Tl$_{2}$BrF in R-3m; rev-vdW-DF2; volumetric mass density 7.49 g/cm³; signed distance to the hull of all other phases (positive above) 35 meV atom⁻¹
KTl$_{2}$GaF$_{6}$ in Fm-3m; r2SCAN meta-GGA; volumetric mass density 6.20 g/cm³; signed distance to the hull of all other phases (positive above) 9 meV atom⁻¹; atomization energy per atom 3.91 eV atom⁻¹